First-principles data

At the r²SCAN level, BaSbF5 (space group Pbcm) shows an electrons per atom (filled shells, F 2p) of 5.7 and a band centre from the valence band top (filled shells, F 2p) of -3.23 eV.
According to r²SCAN+U+rVV10, VCu2Rb3Cl9 (space group P-3m1, trigonal) has an electrons per atom (filled shells, Cl 3p) of 5.6 and a band centre from the Fermi level (filled shells, Cl 3p) of -3.35 eV.
According to r²SCAN, Zn3Au2NiZr3 (space group P-62m, hexagonal) has an electrons per atom (filled shells, Zn 3d) of 9.9 and a band centre from the Fermi level (filled shells, Zn 3d) of -7.18 eV.
According to r²SCAN, In3Sr2Ge2 (space group C2/m, monoclinic) has an electrons per atom (filled shells, Ge 4p) of 3.2 and a band centre from the Fermi level (filled shells, Ge 4p) of -2.40 eV.
According to r²SCAN, SnTa3P6O24 (space group R3, rhombohedral) has an electrons per atom (filled shells, P 3p) of 1.0, a band centre from the valence band top (filled shells, P 3p) of -9.43 eV, an electrons per atom (filled shells, O 2p) of 4.7 and a band centre from the valence band top (filled shells, O 2p) of -6.94 eV.
At the r²SCAN level, RuEu3O7 (space group Cmcm, orthorhombic) shows an electrons per atom (filled shells, O 2p) of 4.8 and a band centre from the valence band top (filled shells, O 2p) of -2.64 eV.
At the r²SCAN level, Ga12FeU4 (space group Im-3m, cubic) shows an electrons per atom (filled shells, Ga 4s) of 1.0, a band centre from the Fermi level (filled shells, Ga 4s) of -6.23 eV, an electrons per atom (filled shells, Ga 4p) of 1.8 and a band centre from the Fermi level (filled shells, Ga 4p) of -3.09 eV.
According to r²SCAN, Zn3Pt2NiLa3 (space group P-62m, hexagonal) has an electrons per atom (filled shells, Pt 5d) of 8.9, a band centre from the Fermi level (filled shells, Pt 5d) of -3.53 eV, an electrons per atom (filled shells, Zn 3d) of 10 and a band centre from the Fermi level (filled shells, Zn 3d) of -7.23 eV.
At the r²SCAN+U level, Tl2Mn(SeO4)2·6H2O (space group P21/c) shows an electrons per atom (filled shells, H 1s) of 0.4, a band centre from the valence band top (filled shells, H 1s) of -8.15 eV, an electrons per atom (filled shells, Se 4p) of 1.4, a band centre from the valence band top (filled shells, Se 4p) of -6.53 eV, an electrons per atom (filled shells, O 2p) of 5.0 and a band centre from the valence band top (filled shells, O 2p) of -4.21 eV.
At the r²SCAN level, FeRh4Ir (space group Pmmm) shows an electrons per atom (filled shells, Fe 3d) of 6.5, a band centre from the Fermi level (filled shells, Fe 3d) of -3.39 eV, an electrons per atom (filled shells, Rh 4d) of 8.2, a band centre from the Fermi level (filled shells, Rh 4d) of -3.03 eV, an electrons per atom (filled shells, Ir 5d) of 7.8 and a band centre from the Fermi level (filled shells, Ir 5d) of -3.64 eV.
At the r²SCAN level, Lu4Sr3O9 (space group R32, rhombohedral) shows an electrons per atom (filled shells, Lu 5d) of 1.3, a band centre from the valence band top (filled shells, Lu 5d) of -2.41 eV, an electrons per atom (filled shells, Lu 4f) of 14, a band centre from the valence band top (filled shells, Lu 4f) of -1.61 eV, an electrons per atom (filled shells, O 2p) of 5.1 and a band centre from the valence band top (filled shells, O 2p) of -1.81 eV.
At the r²SCAN+rVV10 level, C13H11ClO3S (space group P-1) shows an electrons per atom (filled shells, C 2p) of 2.8, a band centre from the valence band top (filled shells, C 2p) of -4.45 eV, an electrons per atom (filled shells, H 1s) of 0.7, a band centre from the valence band top (filled shells, H 1s) of -5.29 eV, an electrons per atom (filled shells, O 2p) of 4.7 and a band centre from the valence band top (filled shells, O 2p) of -4.04 eV.
According to r²SCAN, Fe2Mn (space group C2/m, monoclinic) has an electrons per atom (filled shells, Mn 3d) of 5.7, a band centre from the Fermi level (filled shells, Mn 3d) of -2.78 eV, an electrons per atom (filled shells, Fe 3d) of 6.8 and a band centre from the Fermi level (filled shells, Fe 3d) of -2.56 eV.
At the r²SCAN level, RhPd2Te2 (space group Ibam, orthorhombic) shows an electrons per atom (filled shells, Pd 4d) of 9.3, a band centre from the Fermi level (filled shells, Pd 4d) of -2.95 eV, an electrons per atom (filled shells, Rh 4d) of 8.3, a band centre from the Fermi level (filled shells, Rh 4d) of -2.98 eV, an electrons per atom (filled shells, Te 5s) of 1.8 and a band centre from the Fermi level (filled shells, Te 5s) of -12.40 eV.
At the r²SCAN level, Al3Ga3Nb2 (space group P-4m2, tetragonal) shows an electrons per atom (filled shells, Al 3p) of 1.9 and a band centre from the Fermi level (filled shells, Al 3p) of -4.45 eV.
According to r²SCAN+rVV10, CdHg2MgS4 (space group I-42m, tetragonal) has an electrons per atom (filled shells, Hg 5d) of 10, a band centre from the valence band top (filled shells, Hg 5d) of -6.09 eV, an electrons per atom (filled shells, Cd 4d) of 10, a band centre from the valence band top (filled shells, Cd 4d) of -7.69 eV, an electrons per atom (filled shells, S 3p) of 5.2 and a band centre from the valence band top (filled shells, S 3p) of -2.18 eV.